Computed values

With r2SCAN+rVV10, we obtain for AgAuHgP2 [Cmcm] a volume per atom of 21.0 Å3/atom.

With r2SCAN+rVV10, we obtain for yttrium sesquitelluride [Fddd] a crystal density of 5.38 g/cm³, an energy above the lowest-energy combination of other phases of -86 meV per atom and a cohesive energy of 4.92 eV/atom.

With r2SCANh, we obtain for MgB$_{2}$C$_{2}$ [P$\bar{3}$m1] a formation energy per atom of -0.03 eV/atom.

Calculations on VGeSi [Pnma] with DFT (PBE) yield a crystal density of 5.77 g/cm³, an energy above the lowest-energy combination of other phases of 121 meV per atom, a cohesive energy of 4.80 eV/atom and a total DOS at the Fermi energy of 0.77 per eV per atom.